Simulation summary

With HSE06 ΔSCF on r2SCAN+rVV10 geometries, we obtain for a C atom (bonded to 3 H and Al) of intact adsorbed AlMe2(OiPr) on hydroxyl-covered monoclinic HfO$_{2}$($\bar{1}$11) with OH densities of 2.3 nm⁻² (terminal) and 2.3 nm⁻² (bridging) (coverage 0.76 per nm²) (remark: not checked against measurements) a C 1s photoelectron binding-energy shift ΔE$_{b}$, taking C bonded to 3 H and Al in gaseous Me2Al(O-i-Pr) as zero of -1.70 eV. Calculations on a C atom (in CH3; bonded to 3 H, and to Si of the surface) of reacted AlMe3 (split into C2H6Al (on O) and CH3 (on Si)) on amorphous SiO2 with 4.1 Si-CH3 per nm² (coverage 0.69 per nm²) with r2SCAN ΔSCF on r2SCAN+rVV10 geometries (remark: not checked against measurements; one small patch, and a learned potential made the glass; other products may be lower) yield a C 1s XPS chemical shift vs. gas-phase Al(CH3)3 (its C bonded to 3 H and Al) of -0.17 eV, an initial-state C 1s binding-energy shift vs. C bound to 3 H and Al in gas-phase trimethylaluminum of 0.72 eV and a final-state (screening) part of the C 1s shift (relative to C bonded to 3 H and Al in gaseous AlMe3) of -0.89 eV. With r2SCAN ΔSCF on r2SCAN+rVV10 geometries, we obtain for a C atom (bonded to 2 H, C and Si) of intact adsorbed Si(nPr)Cl3 on a-Al$_{2}$O$_{3}$ with OH coverage of 7.2 nm⁻² (coverage 0.90 per nm²) (remark: not checked against measurements; one small patch, and a learned potential made the glass; the surface is metastable, as it has a lower form; at best metastable, as a reacted form is lower; a bond of the surface opens) a core-level C 1s binding-energy shift (relative to C bonded to 2 H, C and Si in gaseous Si(nPr)Cl3) of -1.33 eV, an initial-state part of the C 1s shift (relative to C bonded to 2 H, C and Si in gaseous Si(nPr)Cl3) of -0.51 eV and a final-state (screening) part of the C 1s shift (relative to C bonded to 2 H, C and Si in gaseous Si(nPr)Cl3) of -0.82 eV. Calculations on a C atom (bonded to H, C and N, and to Ru of the surface; one of 2 alike) of intact adsorbed 1,3-dimethylimidazol-2-ylidene on Ru(0001) slab with an ordered (2×2) overlayer of O adatoms in threefold hcp positions (¼ monolayer) (coverage 0.99 per nm²) with PBEsol ΔSCF on r2SCAN+rVV10 geometries (remark: not checked against measurements; a bond of the surface opens) yield a core-level C 1s binding-energy shift (relative to C bonded to H, C and N in gaseous IMe, after adding the adsorbate-free surface's work function) of -0.10 eV.